Calculated properties

Within r2SCAN on HSE06 geometries, Si_Al–Ti_Al in wurtzite aluminum nitride (charge -1, spin 3/2, about C1 symmetry, nucleus: Al with 4 N at 1.89 to 1.96 Å, 2.87 Å from the atom with the most spin) (remark: the isotropic part lacks core polarization) is found to have a ²⁷Al isotropic hyperfine coupling constant of 14.1 MHz and a ²⁷Al anisotropic hyperfine constant b (A∥ = a + 2b) of 3.93 MHz.

The point defect Ta_Al in corundum (aluminum oxide) (charge +1, spin 1/2, about C1 symmetry, nucleus: Al with 6 O at 1.85 to 1.98 Å, 3.59 Å from the atom with the most spin) was studied in DD-PBE0 on HSE06 geometries (remark: the isotropic part lacks core polarization), where its ²⁷Al isotropic hyperfine coupling constant equals 14.3 MHz and its ²⁷Al anisotropic hyperfine constant b (A∥ = a + 2b) equals 1.05 MHz.